With r2SCAN, we obtain for amorphous Ge20Si12Te30S38 (at.%) (remark: a learned potential made the glass) a static dielectric constant of 11.4. With r2SCAN, we obtain for amorphous Si50B22Mg18Al10 oxynitride with 20% N (remark: a learned potential made the glass) a static dielectric constant of 6.19. Calculations on amorphous C40Si40N20 at 2.965 g/cm³ with r2SCAN (remark: a learned potential made the glass) yield a static dielectric constant of 10.8. With r2SCAN, we obtain for amorphous (SiO2)0.335(ZnO)0.324(Ga2O3)0.117(WO3)0.223 (remark: a learned potential made the glass) a static dielectric constant of 7.41. Calculations on a-BSiON (19.7 at.% B, 19.7 at.% Si, 43.6 at.% O and 17 at.% N) with r2SCAN (remark: a learned potential made the glass) yield a static dielectric constant of 4.22. With r2SCAN, we obtain for amorphous (SiO2)0.582(B2O3)0.241(Li2O)0.177 (remark: a learned potential made the glass) a static dielectric constant of 4.79. With r2SCAN, we obtain for amorphous (SiO2)0.649(Al2O3)0.216(B2O3)0.135 (remark: a learned potential made the glass) a static dielectric constant of 4.48. With r2SCAN, we obtain for amorphous Ge40Se32S28 (at.%) (remark: a learned potential made the glass) a static dielectric constant of 11.1. Calculations on amorphous Si0.9Zr0.1O0.14N1.24 with r2SCAN (remark: a learned potential made the glass) yield a static dielectric constant of 10.1. With r2SCAN, we obtain for amorphous Ge25In20As6Se49 (remark: a learned potential made the glass) a static dielectric constant of 20.7. Calculations on amorphous Si oxynitride with 50% N with r2SCAN (remark: a learned potential made the glass) yield a static dielectric constant of 5.96. With r2SCAN, we obtain for amorphous Si61Mg39 oxynitride with 50% N (remark: a learned potential made the glass) a static dielectric constant of 8.88. Calculations on amorphous (ZnO)0.655(In2O3)0.13(WO3)0.215 with r2SCAN (remark: a learned potential made the glass) yield a static dielectric constant of 14.7. With r2SCAN, we obtain for amorphous (SiO2)0.667(K2O)0.2(B2O3)0.133 (remark: a learned potential made the glass) a static dielectric constant of 5.26. With r2SCAN, we obtain for amorphous In2O3–ZnO–SnO2 (22 mol% In2O3, 43.9 mol% ZnO, 34.1 mol% SnO2) (remark: a learned potential made the glass) a static dielectric constant of 14.8. With r2SCAN, we obtain for amorphous C40B30N30 (3.336 g/cc) (remark: a learned potential made the glass) a static dielectric constant of 10.4. With r2SCAN, we obtain for amorphous (ZnO)0.571(GeO2)0.33(Ga2O3)0.066(Al2O3)0.033 (remark: a learned potential made the glass) a static dielectric constant of 11.8. Calculations on amorphous Ge20Sb28Te5S47 (at.%) with r2SCAN (remark: a learned potential made the glass) yield a static dielectric constant of 17.3. With r2SCAN, we obtain for amorphous Nb69Ti31 oxide (remark: a learned potential made the glass) a static dielectric constant of 26.6. With r2SCAN, we obtain for amorphous (La2O3)0.333(TiO2)0.507(ZrO2)0.16 (remark: a learned potential made the glass) a static dielectric constant of 23.5. Calculations on amorphous Zr45Ti30Pb20Hf5 oxide with r2SCAN (remark: a learned potential made the glass) yield a static dielectric constant of 23.0. With r2SCAN, we obtain for amorphous Ge23Sb29Te9S39 (at.%) (remark: a learned potential made the glass) a static dielectric constant of 20.9. Calculations on amorphous ZrO2–TiO2 (62 mol% ZrO2, 38 mol% TiO2) with r2SCAN (remark: a learned potential made the glass) yield a static dielectric constant of 25.1. Calculations on amorphous Sb42Se58 with r2SCAN (remark: a learned potential made the glass) yield a static dielectric constant of 28.9. With r2SCAN, we obtain for amorphous (Ta2O5)0.5(La2O3)0.28(Nb2O5)0.22 (remark: a learned potential made the glass) a static dielectric constant of 19.7. With r2SCAN, we obtain for amorphous (SiO2)0.667(K2O)0.193(B2O3)0.14 (remark: a learned potential made the glass) a static dielectric constant of 5.53. With r2SCAN, we obtain for amorphous Si95Mg5 oxynitride with 13% N (remark: a learned potential made the glass) a static dielectric constant of 4.82. With r2SCAN, we obtain for amorphous Si0.69Ba0.31O1.25N0.29 (remark: a learned potential made the glass) a static dielectric constant of 8.70. Calculations on amorphous (ZrO2)0.5(PbO)0.39(TiO2)0.11 with r2SCAN (remark: a learned potential made the glass) yield a static dielectric constant of 25.3. Calculations on amorphous Se50As40Te10 with r2SCAN (remark: a learned potential made the glass) yield a static dielectric constant of 13.1. Calculations on amorphous Si63La37 oxynitride with 30% N with r2SCAN (remark: a learned potential made the glass) yield a static dielectric constant of 13.0. Calculations on amorphous Si0.85B0.15O0.63N0.87 with r2SCAN (remark: a learned potential made the glass) yield a static dielectric constant of 6.16.